Calculated properties

| compound | space group | functional | remark | result |
|---|---|---|---|---|
| FrRb2Ag3Bi2 | R-3m | MS0 | - | formation enthalpy -0.30 eV per atom |
| AlGaO2 | Imm2, No. 44 | AFQMC | - | atomization energy per atom 5.209 eV per atom |
| Te2O2I7Br | P1, No. 1 | rVV10 | - | formation enthalpy -0.56 eV per atom |
| InGa3Al4N8 | R3m, No. 160 | PBEsol | doubtful | static ε_r 9.9 |